Computed values

r2SCAN+rVV10//rev-vdW-DF2 predicts that C2H5* → CH3* + CH2* on Si-terminated Mo5Si3(110) (remark: not checked against measurements) has a reaction energy (each species adsorbed separately) of -0.11 eV.

rev-vdW-DF2 gives CH3NH2* → CH3* + NH2* on Si-terminated tetragonal MoSi2(112) (remark: not checked against measurements) a reaction energy (each species adsorbed separately) of -1.17 eV.

rev-vdW-DF2//r2SCAN+rVV10 predicts that the etch step *RuBr + *Br → RuBr2(g) (the Ru is an adatom, and takes Br from the terrace) on Ru(0001) with 1.0 Br per nm² on its terrace (1.01 nm² cell) (remark: not checked against measurements; its electronic state is in doubt; the open-shell product is less sure) has a reaction energy (to the separated products) of 5.50 eV.

r2SCAN+rVV10 predicts that the reaction O-H* + MoOCl4 → O-MoOCl3* + HCl on amorphous Ta2O5 film surface with an areal OH density of 4.7/nm² (simulation cell cross-section 1.27 nm²) (remark: not checked against measurements; one patch of a glass that a learned potential made; other bonds change too; the slab has a lower form) has a reaction energy (from the separated reactants to the adsorbed products) of -1.84 eV, a reaction energy (from the separated reactants to the separated products) of -1.34 eV and a desorption energy of the gaseous product of 0.50 eV.

r2SCAN+rVV10//rev-vdW-DF2 gives the reaction Al(CH3CH(CH2)CH3)3* + Ti(N(CH3)2)2Cl2* → Al(CH3CH(CH2)CH3)3Cl* + Ti(N(CH3)2)2Cl* on Al-terminated γ-TiAl(110) (remark: this method puts whole depositions too far uphill; the slab's lower magnetic state isn't used) a reaction energy (each species adsorbed separately) of 0.20 eV.

optB88-vdW//rev-vdW-DF2 gives Al(CH2CHCH2)Cl* → Al(CH2CHCH2)* + Cl* on Al/Ni-terminated NiAl(110) (remark: this method puts whole depositions too far uphill) a reaction energy (each species adsorbed separately) of 0.60 eV.

rev-vdW-DF2//r2SCAN+rVV10 predicts that the reaction MoCl5 → MoCl5* (between the inhibitors) at a full inhibitor layer of trimethoxy(propyl)silane (bound by Si(nPr)(OMe)3 → SiC6H15O3* + ½ H2; 1.8 per nm²) on bare Pt(111) (1.67 nm² cell) (remark: not checked against measurements; its electronic state is in doubt; the inhibitors move aside, over an unknown barrier) has a reaction energy (from the separated reactants to the adsorbed products) of -1.29 eV.

r2SCAN+rVV10//rev-vdW-DF2 predicts that the reaction CH2CH* → CH2C* + H* on Sc/Si-terminated ScSi(010) (axes c < a < b) (remark: not checked against measurements) has a reaction energy (each species adsorbed separately) of 0.11 eV.

rev-vdW-DF2 gives the reaction Cu(acac)* + O* → Cu(CH3C(O)CHC(CH2)O)* + OH* on Cu(111) (acac: acetylacetonate) (remark: this method puts whole depositions too far uphill) a reaction energy (each species adsorbed separately) of 0.03 eV.

RPBE//rev-vdW-DF2 gives NH2* dissociation to NH* + H* at the (211) surface of iridium (remark: not checked against measurements) a reaction energy (each species adsorbed separately) of 0.14 eV.

rev-vdW-DF2 predicts that the reaction TiI4* + Si* → TiI3* + SiI* on Si-terminated C54-TiSi2(111) (remark: this method puts whole depositions too far uphill; the surface itself rearranges) has a reaction energy (each species adsorbed separately) of -0.50 eV.

ωB97M-V//r2SCAN+rVV10 gives the reaction O-H* + HfCpCl3 → O-HfCl3* + CpH (HfCpCl3 = trichloro(cyclopentadienyl)hafnium) at a full inhibitor layer of bis(dimethylamino)dimethylsilane (bound by SiMe2(NMe2)2 + H* → SiC4H12N* + C2H7N; 2.1 per nm²) on amorphous SiO2 film surface with an areal OH density of 4.1/nm² (simulation cell cross-section 1.45 nm²) (remark: not checked against measurements; one patch of a glass that a learned potential made; the slab has a lower form) a reaction energy (from the separated reactants to the adsorbed products) of 0.05 eV.

HSE06-D3(BJ)//r2SCAN+rVV10 predicts that the etch step *HfF2 + HF(g) → *HfF2-F + H (on 1 O) (HF splitting its H-F bond; once the site has reacted with 2 HF) on clean m-HfO2(001) (1.06 nm^2 surface supercell) (remark: not checked against measurements; the product is barely a minimum; the surface is metastable, as it has a lower form) has a reaction energy (from the separated reactants to the product) of -0.07 eV.

RPBE//r2SCAN+rVV10 predicts that the reaction Sb (adatom) + As (top layer) → Sb (top layer) + As (adatom) (an adatom's exchange into the top layer) on clean AlAs(110) (1.36 nm² cell) (remark: not checked against measurements) has a reaction energy of 0.54 eV.

rev-vdW-DF2 predicts that breakdown of Mo(CH2CHCH2)3 already adsorbed on molybdenum (110) into Mo(CH2CHCH2)2* and CH2CHCH2* (remark: this method puts whole depositions too far uphill) has a reaction energy (each species adsorbed separately) of -1.26 eV.

rev-vdW-DF2 gives CH3CH2CH2CH2* → CH3CH2CH2CH* + H* on Al/Ir-terminated IrAl(110) (remark: not checked against measurements) a reaction energy (each species adsorbed separately) of -0.03 eV.

rev-vdW-DF2 gives AlH2(N(CH3)3)(ads) → AlH(N(CH3)3)(ads) + H(ads) on Rh(111) (remark: this method puts whole depositions too far uphill) a reaction energy (each species adsorbed separately) of -0.07 eV.

r2SCAN+rVV10//rev-vdW-DF2 gives breakdown of CNC(CH3)(O)NC already adsorbed on nickel (111) into CH3C(O)NC* and CN* (remark: not checked against measurements) a reaction energy (each species adsorbed separately) of -0.91 eV.

HSE06-D3(BJ)//r2SCAN+rVV10 predicts that the reaction [C2H5O]* + Mo(PhEt)2 → [C2H5O]Mo(PhEt)* + PhEt (Mo(PhEt)2 = bis(ethylbenzene)molybdenum) at a full inhibitor layer of ethanol (bound by EtOH + OH* → C2H5O* + H2O; 5.4 per nm²), less one molecule per cell, on amorphous Al2O3 with 7.2 OH per nm² (1.11 nm² cell) (remark: not checked against measurements; one patch of a glass that a learned potential made; the separated products may be too high; the slab has a lower form) has a reaction energy (from the separated reactants to the separated products) of 1.98 eV.

r2SCAN+rVV10 predicts that the reaction SiCl2(g) → SiCl2* (addition to dangling bonds; the Si atom bridges the two sites) at the two atoms of one dimer (bare Ge and bare Ge) on clean Si(001)-2x1 (periodic surface cell, 2.36 nm²) (remark: not checked against measurements) has a reaction energy (from the separated reactants to the product) of -2.26 eV.

r2SCAN+rVV10//rev-vdW-DF2 predicts that the elementary step Al(CH2CHCH2)(CH3)* → Al(CH3)* + CH2CHCH2* on RhAl(110) with mixed Al/Rh termination (remark: this method puts whole depositions too far uphill) has a reaction energy (each species adsorbed separately) of -0.49 eV.

r2SCAN+rVV10//rev-vdW-DF2 predicts that the surface reaction CH3OH(ads) + Cl(ads) → CH3O(ads) + HCl(ads) on Co(0001) (remark: not checked against measurements) has a reaction energy (each species adsorbed separately) of 1.05 eV.

rev-vdW-DF2 predicts that the reaction vtms* → Si(CH3)2(CHCH2)* + CH3* on Al-terminated θ-CuAl2(001) (vtms: vinyltrimethylsilane, SiC5H12) (remark: not checked against measurements) has a reaction energy (each species adsorbed separately) of 0.14 eV.

RPBE//rev-vdW-DF2 predicts that the reaction Ta(N(CH3)2)(NH2)* → Ta(N(CH3)2)(NH)* + H* on N-terminated ε-TaN(10-11) (remark: this method puts whole depositions too far uphill) has a reaction energy (each species adsorbed separately) of -0.80 eV.